Compound & Symmetry & Case & Functional & Volume [Å³/atom] \\
\hline
AlIn2AsSb2 & I-4m2 & +3% biaxial strain in the (001) plane & PET-OMat-S (machine-learned potential) & 33 \\
Cd3Hg2Te5 & Imm2 & - & PET-OMat-S+D3(BJ) (machine-learned potential) & 35 \\
GaAuSe2 & R-3m & - & HSE & 24 \\
Pt4Ru & I4/m & - & mBEEF & 14 \\
Sr2PtAl & R3m & - & WC & 32 \\
TaZrVN3 & P3 & - & r²SCAN & 11 \\
BaSr3S4 & P4/mmm & - & GGA-PBEsol & 28 \\
NbWIrCu & Pmm2 & - & PET-OMat-S (machine-learned potential) & 15 \\